Calculated properties

Compound & Case & Functional & Remark & Result \\
\hline
pyrrole adsorbed on amorphous SiO2 with 2.1 OSiMe3 and 2.1 OH per nm² & coverage 0.69 per nm², intact & r²SCAN+rVV10 & distant slab atoms move, so it may depend on the cell's size; one small patch, and a learned potential made the glass; the surface is metastable, as it has a lower form & shortest H···O hydrogen-bond distance (adsorbate N-H donor) 1.97 angstrom; maximum adsorption-induced N–H bond length change 0.010 angstrom \\
HfCp2Cl2 adsorbed on TiN(111), with a full layer of O in the places of the next N, and H on one O in three & coverage 1.08 per nm², intact & r²SCAN+rVV10 & an idealized termination & shortest donor-H-to-acceptor distance in O-H···Cl hydrogen bonds from the surface 2.18 angstrom; maximum adsorption-induced Hf–Cl bond length change 0.037 angstrom; maximum adsorption-induced Hf–C bond length change -0.028 angstrom \\
hydroxylated α-Al2O3(0001) (15.3 bridging OH per nm²) with adsorbed H2O2 & adsorbed without dissociation, 0.73/nm² & r²SCAN+rVV10 & - & shortest H-bond length, O-H···O, measured from the adsorbate's H to the acceptor O 1.58 angstrom; maximum adsorption-induced O–H bond length change 0.047 angstrom; largest change in oxygen-oxygen bond length on adsorption 0.003 angstrom \\
HF on amorphous Si3N4 (4.3 F and 4.3 NH per nm²) & adsorbed without dissociation, 0.86/nm² & r²SCAN+rVV10 & one small patch, and a learned potential made the glass; the surface is metastable, as it has a lower form & shortest H···N hydrogen-bond distance (adsorbate F-H donor) 1.68 angstrom; maximum adsorption-induced F–H bond length change 0.047 angstrom \\